First-principles data

crystal & case & theory & Q_Bader(Hf), mean [e] & Q_Bader(O), mean [e] & Q_Bader(S), mean [e] \\
\hline
antipolar orthorhombic (Pbca) HfO2 with S on 3.12% of the anion sites & stress-free, Hf32O62S2 cell & r2SCAN+rVV10 & 2.71 & -1.36 & -1.16 \\
non-polar orthorhombic (Pbcn) HfO2 with S on 6.25% of the anion sites & Hf32O60S4 supercell, cell shape and volume relaxed to zero stress & r2SCAN+rVV10 & 2.71 & -1.36 & -1.19 \\